SevenNet-0 (machine-learned potential) gives a neutral O interstitial (O_i) in Ca2Au3Ga4Al (P-4m2) (relative to the pure elements, supercell of 30 atoms) a ΔEf of -2.94 eV.
mBEEF gives a neutral Ru vacancy (Vac_Ru) in V2Ru (I4/mmm) (supercell of 27 atoms, under ruthenium-rich conditions) (remark: doubtful: it includes the strain energy of another functional's geometry) a ΔEf of 3.50 eV.
MACE-MPA-0 (machine-learned potential) gives a neutral C interstitial in Pd3Ni5Ge4 (Pm) (24-atom cell, from the pure elements) a ΔEf of 2.23 eV.
DFT-HSE06 predicts that a neutral Si vacancy (V_Si) (site 5 of 9) in WCo4NiSi9 (R3m) (relative to the pure elements, supercell of 45 atoms) (remark: doubtful: it includes the strain energy of another functional's geometry) has a ΔEf of 2.79 eV.
WC gives a neutral Cl vacancy (Vac_Cl) in TlGeVCl6 (P312) (relative to the pure elements, supercell of 27 atoms) (remark: doubtful: it includes the strain energy of another functional's geometry) a ΔEf of 2.43 eV.
PET-OMat-S (machine-learned potential) predicts that neutral Mn on the Ir site (Mn_Ir) (site 2 of 2) in Ti2MnIr2NiAl2 (P-4m2) (relative to the pure elements, supercell of 32 atoms) has a ΔEf of 1.73 eV.
DFT-r2SCAN predicts that a neutral Cu vacancy in Ru2NiCu (P4/mmm) (36-atom cell, from the pure elements) has a ΔEf of 1.43 eV.
r2SCAN+D4 gives a neutral Ga vacancy (site 6 of 6) in Ga6As5Sb (P3m1) (36-atom cell, from the pure elements) (remark: doubtful: it includes the strain energy of another functional's geometry) a ΔEf of 3.60 eV.
BEEF-vdW predicts that a neutral Hg-on-Cd antisite in CdHg2S3 (Cm) (30-atom cell, from the pure elements) (remark: doubtful: it includes the strain energy of another functional's geometry) has a ΔEf of 1.33 eV.
DFT-r2SCAN gives a neutral Ga vacancy (V_Ga) (next to 4 Ga and 7 Ti) in Ti3CuGa3 (C2/m) (relative to the pure elements, supercell of 42 atoms) a ΔEf of 2.52 eV.
DFT-PBEsol predicts that neutral Ti on the Hf site (Ti_Hf) (site 2 of 2) in Hf2TiVO8 (Pmmm) (relative to the pure elements, supercell of 36 atoms) has a ΔEf of 1.09 eV.
DFT-PBEsol gives a neutral Si vacancy (V_Si) (site 1 of 8) in Si8Ge3Sn5 (P1) (relative to the pure elements, supercell of 32 atoms) a ΔEf of 1.50 eV.